Computed values

Arsenic replacing tin in Cu2Sn [P4/nmm, #129] (1 in 8) was studied in PET-OMat-S (machine-learned potential), where its energy of substitution equals 0.24 eV.

Hg substituting for Cd (next to 2 Se and 2 Te) in MgCd2SeTe2 [Imm2] (1 in 10) was studied in PBEsol, where its energy of substitution equals 0.62 eV.

Iridium replacing platinum in WPt2 [Immm, #71] (1 in 18) was studied in r2SCAN+SOC, where its energy of substitution equals 0.06 eV.

Lead replacing barium in BaOsF6 [R-3m, #166] (1 in 4) was studied in r2SCAN+rVV10, where its energy of substitution equals 5.56 eV.

Within r2SCAN+D3(BJ)-ATM, titanium replacing hafnium in HfZrO4 [I41md, #109] (1 in 4) is found to have an energy of substitution of 1.57 eV.

Lithium replacing manganese in orthorhombic MnAl6 (1 in 4) was studied in optB88-vdW (remark: doubtful: it includes the strain energy of another functional's geometry), where its energy of substitution equals 1.87 eV.

Within r2SCAN+SOC, germanium replacing antimony in Ti5CuSb3 [P63/mcm, #193] (1 in 12) (remark: doubtful: it includes the strain energy of another functional's geometry) is found to have an energy of substitution of -0.12 eV.

C substituting for N (next to 5 Hf and 1 Ti) in Hf2TiN3 [P21/m] (1 in 12) was studied in r2SCAN (remark: doubtful: two programs disagree under PBEsol), where its energy of substitution equals 1.25 eV.